{"compound": "amorphous InGaZnO4 (cooled at 3 K/ps)", "system": "O atom (bonded to 2 In, 1 Ga and 1 Zn; 2.36 Å from the defect) at an O vacancy holding one H (charge -1; as H on metal; the missing O was bonded to 2 In and 1 Ga; nearest metals Ga at 1.7 Å, In at 1.8 Å, In at 2.2 Å, Ga at 3.3 Å and Zn at 3.5 Å)", "method": "r²SCAN", "remark": "not checked against measurements; a learned potential made the glass; it may ionize in a larger cell; metals trap two of the electrons, and in HSE06 such forms are almost never as stable as charge +1; without the cell's charged background, about 0.2 eV higher per unit of positive charge; with the core hole its sign may differ", "initial-state O 1s binding-energy shift (relative to its element's mean in the defect-free film) [eV]": -0.06, "initial-state O 1s binding-energy shift (relative to the same atom without the defect) [eV]": -0.02}
{"compound": "amorphous In-Ga-O with In:Ga = 1:1", "system": "O atom (bonded to 1 In and 2 Ga; 3.98 Å from the defect) at an O vacancy holding one H (charge +1; as H on metal; the missing O was bonded to 3 In; nearest metals In at 2.0 Å, In at 2.1 Å, In at 2.5 Å, Ga at 3.2 Å and In at 3.5 Å)", "method": "r²SCAN", "remark": "not checked against measurements; a learned potential made the glass; without the cell's charged background, about 0.2 eV higher per unit of positive charge; with the core hole its sign may differ", "initial-state O 1s binding-energy shift (relative to its element's mean in the defect-free film) [eV]": -0.20, "initial-state O 1s binding-energy shift (relative to the same atom without the defect) [eV]": -0.03}
{"compound": "Ga₂O₃ in the amorphous phase", "system": "O atom (bonded to 4 Ga; 3.33 Å from the defect) at an O vacancy (charge 0; the missing O was bonded to 3 Ga; nearest metals Ga at 1.3 Å, Ga at 1.7 Å, Ga at 2.4 Å, Ga at 3.3 Å and Ga at 3.7 Å)", "method": "r²SCAN", "remark": "not checked against measurements; a learned potential made the glass; with the core hole its sign may differ", "initial-state O 1s binding-energy shift (relative to its element's mean in the defect-free film) [eV]": -0.33, "initial-state O 1s binding-energy shift (relative to the same atom without the defect) [eV]": 0.10}
{"compound": "amorphous In-Ga-Zn oxide (In:Ga:Zn = 4:2:3)", "system": "O atom (neighbours Zn at 1.89 Å (which has 4 O), Zn at 1.96 Å (4 O), In at 2.05 Å (4 O), In at 2.62 Å (6 O); 1.84 Å from the defect) at an O vacancy (charge +2; the missing O was bonded to 2 In, 1 Ga and 1 Zn; nearest metals Zn at 2.0 Å, In at 2.2 Å, Ga at 2.3 Å, In at 2.6 Å and Zn at 3.1 Å)", "method": "r²SCAN", "remark": "not checked against measurements; a learned potential made the glass; without the cell's charged background, about 0.2 eV higher per unit of positive charge; with the core hole its sign may differ", "initial-state O 1s binding-energy shift (relative to its element's mean in the defect-free film) [eV]": 0.73, "initial-state O 1s binding-energy shift (relative to the same atom without the defect) [eV]": 0.41}
{"compound": "amorphous In-Ga-Zn oxide (In:Ga:Zn = 3:1:2)", "system": "O atom (bonded to 1 In and 3 Zn; 3.95 Å from the defect) at an O vacancy (charge +2; the missing O was bonded to 2 In and 1 Ga; nearest metals In at 2.3 Å, In at 2.4 Å, Ga at 2.6 Å, Zn at 3.4 Å and Ga at 3.5 Å)", "method": "r²SCAN", "remark": "not checked against measurements; a learned potential made the glass; without the cell's charged background, about 0.2 eV higher per unit of positive charge; with the core hole its sign may differ", "initial-state O 1s binding-energy shift (relative to its element's mean in the defect-free film) [eV]": 0.38, "initial-state O 1s binding-energy shift (relative to the same atom without the defect) [eV]": 0.24}